Task: estimate the MACE-MPA-0+D3(BJ) (machine-learned potential) result for a neutral Te antisite on the Se site (Te_Se) (site 2 of 2) in Cd3SSeTe in P3m1, trigonal (pure-element reservoirs, 36-atom supercell).
Answer: E_f 0.48 eV

Q: What does PET-OMat-S (machine-learned potential) give for AlN2Ti6Tl in Fm-3m, cubic?
A: The atomic volume is 14.5 Å3/atom.

Task: estimate the PBE+D4 result for MgZnSe2 in P3m1.
Answer: hole effective mass mh* harmonically averaged over directions 0.337 m0

Task: estimate the PBE+rVV10L result for Zn replacing Ga (Zn_Ga) (site 2 of 5) in Al2As7Ga5 in Cm, monoclinic (1/15 substitution) (remark: doubtful: it includes the strain energy of another functional's geometry).
Answer: substitution energy 0.70 eV

Task: estimate the HSEsol result for Tl6NbAsSe8 in P-43m.
Answer: calculated bandgap 1.52 eV

Q: What does SCAN give for a nanosheet of 2H-Te2W in P6_3/mmc, hexagonal (1 monolayer) (remark: doubtful: it includes the strain energy of another functional's geometry)?
A: The formation energy is 0.01 eV per atom.

Q: What does PBE give for NSc in I4/mmm, tetragonal (biaxially strained by -3% in the (001) plane)?
A: The a is 3.094 Å and the length of lattice vector c is 4.588 Å.

Task: estimate the PET-OMAD-S (machine-learned potential) result for Pt8SiGe3 in P4/mmm.
Answer: atomic volume 16.1 Å3/atom